O_i in a-In-Zn-O (In:Zn = 1:1), at a site where it rests at charge 0 as a peroxide ion, with O bonded to Zn at 1.98 Å, Zn at 2.10 Å, In at 2.62 Å, and O bonded to Zn at 2.03 Å, In at 2.11 Å
functional: r2SCAN
remark: a learned potential made the glass; not checked against measurements, and a related check on crystals missed; one site in one model
ε(0/−2) − E$_{v}$: 0.48 eV

interstitial O$_{2}$ in low-density a-InGaZnO$_{4}$ (4.75 g/cm³), site: beside a void, form at q = 0: triplet O$_{2}$, metal bonds: none on either O
functional: HSE06
remark: a learned potential made the glass; not checked against measurements, and a related check on crystals missed; one site in one model; includes a lasting rearrangement of the glass
effective two-electron correlation energy (U_eff): 0.89 eV

bare buckled-dimer Si(100)-p(2×2) surface, band of the Hf-N stretch of N bonded to two C and Hf (mixed with the rock of CH3 bonded to C; skeletal bend at N bonded to two C and Hf; 2 modes per cell) at the reacting site after the step Hf(NEtMe)4 → Hf(NEtMe)3* + NEtMe*, A$_{cell}$ = 1.2 nm²
functional: PBEsol
remark: not checked against measurements; the product may have lower forms
surface-normal component of the infrared intensity per cell: 6.3 km/mol

Σ5 (310)[001] symmetric tilt CSL boundary in L1₂ Al$_{3}$Sc with Al substituted by Cl, 1.06 nm² per solute atom
functional: RPBE
remark: not checked against measurements
Rice-Wang strengthening energy per solute atom (positive = strengthening, negative = embrittling), solute in its most stable site on either fracture surface: -2.61 eV

B-doped zinc-blende GaN (6.25% of cations replaced), no applied stress, one SQS realization with cell contents Ga$_{45}$B$_{3}$N$_{48}$
functional: HSE06 on r²SCAN+rVV10 geometries
remark: not checked against measurements
E$_{VBM}$ − E$_{VBM}$(wurtzite), aligned at the anions: 0.01 eV
CBM offset from the wurtzite phase with alignment at the anions: -0.18 eV

Ru [#194], Cu on Ru's site at the prismatic ⟨a⟩ edge dislocation, Burgers vector b = 1/3⟨11-20⟩, dislocation line ∥ [0001], glide plane (1$\bar{1}$00), defect spacing along the line 8.5 Å
functional: PBEsol
remark: the same calculation in r2SCAN missed its lab check in other metals
defect–dislocation interaction energy, with attraction counted as positive: 0.86 eV

oxygen vacancy (V_O) close to the interface between amorphous HfO$_{2}$ and amorphous In$_{2}$O$_{3}$, 6.5 Å into the amorphous In2O3 from interface 1, total charge +2, reaction: H in the O vacancy + H on a nearby anion → the vacancy + H2
functional: HISS + transition-state theory with a kT/h prefactor
remark: one path at one site in one model; may include a change elsewhere in the stack; the reactants have a lower arrangement; not checked against measurements
log10(k$_{forward}$ [s⁻¹]), ZPE included, at 125 °C: -0.4
log10(k$_{forward}$ [s⁻¹]), ZPE included, at 400 °C: 5.3

clean Cu(111), tricarbonyl(trimethylenemethane)ruthenium adsorbed on a full inhibitor layer of ethanethiol (bound by EtSH → C2H5S* + ½ H2; 6.1 per nm²), less one molecule per cell,, slab cell with a surface area of 1.48 nm²
functional: transition-state theory on r²SCAN+rVV10
remark: not checked against measurements; with estimated vibrations
log10 of the rate constant for non-dissociative desorption in s⁻¹ at 150 °C: 12.6

gas-phase ion-pair formation e⁻ + Ru(EtCp)Et(CO)2 → Ru(EtCp)(CO)2⁻ + C2H5⁺ + e⁻
functional: PBE0-D3(BJ)//ωB97X-D3(BJ)
remark: not checked against measurements
0 K thermochemical threshold energy: 8.54 eV

fully strained (unrelaxed in-plane) epitaxial Ni layer on Rh(100), θ = 1 ML
functional: r²SCAN+rVV10
Φ: 4.76 eV
closest film–substrate contact to Rh, first film layer: 2.49 Å
net atomic charge from Bader analysis, per first-layer atom: 0.13 e
absolute value of the Hirshfeld-projected spin moment per atom, top layer: 0.93 μB
top-layer ε$_{d}$ relative to E$_{F}$: -1.55 eV

amorphous ternary oxide containing gallium and zinc in a mole ratio of 5 to 1, O atom (bonded to 2 Ga and 1 Zn; 3.13 Å from the defect) at interstitial H (charge -1; as a hydroxyl; nearest metals Ga at 2.5 Å, Ga at 2.6 Å, Ga at 2.6 Å, Ga at 2.7 Å and Ga at 2.8 Å)
functional: r2SCAN
remark: such values missed their lab check; a learned potential made the glass; metals trap two of the electrons, and in HSE06 such forms are almost never as stable as charge +1
¹⁷O QCC (C_Q): 5.23 MHz
electric field gradient asymmetry parameter: 0.41

In-Ga-Zn oxide (amorphous, 5:1:3 metal atomic ratio), O atom (bonded to 3 In and 1 Zn; 3.28 Å from the defect) at an O vacancy (charge 0; the missing O was bonded to 1 Ga and 2 Zn; nearest metals Ga at 1.6 Å, Zn at 1.7 Å, Zn at 1.8 Å, In at 3.0 Å and Ga at 3.4 Å)
functional: r2SCAN
remark: such values missed their lab check; a learned potential made the glass
¹⁷O QCC (C_Q): 2.59 MHz
electric field gradient asymmetry parameter: 0.73

pair of neutral Ar and Tl atoms in vacuum, most stable electronic state found, E = 0 for the dissociated atoms
functional: scalar-relativistic PBE0
remark: not checked against measurements; lacks spin-orbit coupling, which matters here
interaction energy ΔE$_{int}$ at 2.8 Å: 0.264 eV
interaction energy ΔE$_{int}$ at 3 Å: 0.113 eV
interaction energy ΔE$_{int}$ at 3.25 Å: 0.029 eV

polar Pca2_1 Hf$_{0.5}$Zr$_{0.5}$O$_{2}$(001) slab between two RuAl(110) electrodes held at the same potential, 6 cation planes thick, ordered alloy, CsCl-type RuAl strained to fit the film, abrupt single-domain model, polarization counted from cubic fluorite, planes counted from the interface that the polarization points away from
functional: r²SCAN+rVV10
remark: not checked against measurements
out-of-plane polar shift between the cation and anion sublattices at cation layer 2: 0.28 Å
out-of-plane polar shift between the cation and anion sublattices at cation layer 3: 0.29 Å
out-of-plane polar shift between the cation and anion sublattices at cation layer 4: 0.29 Å
out-of-plane polar shift between the cation and anion sublattices at cation layer 5: 0.30 Å

gas-phase dissociative ionization e⁻ + EtOH → CH3CHOH + H⁺ + 2 e⁻, parent molecule: ethanol
functional: B2GP-PLYP-D3(BJ)//ωB97X-D3(BJ)
remark: this method's mean absolute error is over its lab check's limit
0 K thermochemical threshold energy: 17.49 eV

3C-SiC (F-43m) with Te on 6.25% of the Si sites (3.0×10²¹ cm⁻³), periodic array of neutral dopants, at the undoped r2SCAN lattice, no spin-orbit coupling
functional: HSE06 on r²SCAN geometries
remark: this method missed its lab check; the Fermi level is uncertain
Fermi level position above the VBM: 3.365 eV

substrate-free Hf$_{0.5}$Zr$_{0.5}$O$_{2}$ film 5 cation layers thick, cut parallel to the (201) plane of the antipolar Pbca crystal, indexed with a = 10.0 Å, b = 5.2 Å, c = 5.1 Å, alternating Hf/Zr layers, no adsorbates
functional: one-shot HSE06 on r²SCAN+rVV10 orbitals and geometries
remark: not checked against measurements; it may have no barrier to the lower form; only metastable; the k-mesh can miss a band edge
depth of the valence band maximum below the higher of the two surface vacuum levels: 7.05 eV
surface ionization potential on the side where the vacuum level lies lower: 6.72 eV
higher-vacuum-level-side electron affinity: 2.23 eV
electron affinity of the surface with the lower vacuum level: 1.89 eV
theoretical energy band gap (counting any surface states): 4.83 eV

Si–O bond-breaking reaction in the etching of SiO$_{2}$ by aqueous HF$_{2}$⁻ with NH$_{4}$⁺, modeled by the Si(OSiH$_{3}$)$_{3}$-OH cluster, 3 extra explicit H2O, [preassociated etchant] = 1 M, associative mechanism
functional: ωB97M-V/C-PCM//B3LYP-D4
remark: this method missed its lab check
reactant-complex free energy at 25 °C, referenced to the free reactants: 28.4 kJ mol⁻¹
Gibbs free energy change at 25 °C from the separated reactants to transition state 1 (Si-F bond-forming step): 59.2 kJ mol⁻¹
Gibbs free energy of the first intermediate (adduct) relative to the separated reactants at 25 °C: 38.6 kJ mol⁻¹
G$_{rel}$ of the 2nd TS (H transfer, 25 °C, reference: reactants at infinite separation): 45.4 kJ mol⁻¹
Gibbs free energy of the second intermediate (adduct) relative to the separated reactants at 25 °C: 35.1 kJ mol⁻¹
TS3 free energy vs. free reactants (Si-O bond rupture, 25 °C): 47.1 kJ mol⁻¹

surface reaction SiCl$_{3}$N(CH$_{3}$)$_{2}$_ads → N(CH$_{3}$)$_{2}$_ads + SiCl$_{3}$_ads on TaSi$_{2}$(10$\bar{1}$2), Si termination
functional: rev-vdW-DF2
N-Si separation at the saddle point for the dissociating bond: 2.43 Å
magnitude of the TS imaginary frequency with the slab atoms held fixed: 110 cm-1
Bader charge on the adsorbate in the transition state (net): -1.08 e
zero-point energy contribution to the forward activation barrier: -0.06 eV

reaction Cu(acac)2* → Cu(acac)* + acac* on Al-terminated θ-CuAl2(001) precovered with 5.5 CH3 per nm², 1.83 nm² cell, acac: acetylacetonate
functional: r²SCAN+rVV10//rev-vdW-DF2
remark: the same calculation in rev-vdW-DF2 missed its lab check on clean surfaces' barriers; a bond is so stretched that an adsorbate may be little more than its pieces; the layer rearranges into a higher form than its reference, and a lower one may exist; the saddle has no imaginary mode on a rigid slab; the surface itself rearranges
forward activation barrier from the adsorbed reactant: 0.48 eV

SiN adsorbed on the (111) facet of CoSi$_{2}$ with Si as the terminating layer
functional: r²SCAN+rVV10//rev-vdW-DF2
remark: the same calculation in rev-vdW-DF2 missed its lab check
ΔE$_{f}$ (vs. NH$_{3}$(g), SiH$_{4}$(g), H$_{2}$(g)): 0.24 eV

amorphous Al2O3 with 7.2 OH per nm², reaction O-H* + MoO2Br2 → O-MoOBr2(OH)*, 1.11 nm² cell
functional: r²SCAN+rVV10
remark: this method missed its lab check on barriers; includes a surface proton's move; one patch of a glass that a learned potential made; the slab has a lower form
transition-state energy relative to the adsorbed state: 1.03 eV

monoclinic HfO$_{2}$ [#14], N$_{O}$–N$_{O}$ pair, charge state +1, total spin 1/2, O sites with CN = 3 (avg. O–Hf 2.08 Å) and CN = 3 (avg. 2.08 Å), point group ≈ C1
functional: DD-PBE0 on HSE06 geometries
combined contribution of all hafnium atoms to the net spin magnetisation: 0.08 electrons
combined contribution of all nitrogen atoms to the net spin magnetisation: 0.84 electrons
combined contribution of all oxygen atoms to the net spin magnetisation: 0.08 electrons

amorphous SiN:H containing 20 at.% hydrogen (modeled as Si$_{44}$N$_{62}$H$_{26}$), one CO molecule, lowest-energy solute site in one amorphous cell, centred 2.07 Å from the nearest atom of the solute-free host, minimum solute–host separation r(C–H) = 2.00 Å
functional: r²SCAN+rVV10
remark: not checked against measurements; the glass is a bond-switching model; for the intact gas, which may also react with the glass
incorporation energy relative to the isolated gas species (negative if bound): 0.20 eV
zero-point energy correction to the solution energy: 0.05 eV